| formula | symmetry | system | theory | cell volume per atom [A^3/atom] |
|---|---|---|---|---|
| Ta3Ge | I-4, #82 | ε_biax = +3% in the (001) plane | DFT-r2SCAN | 18.0 |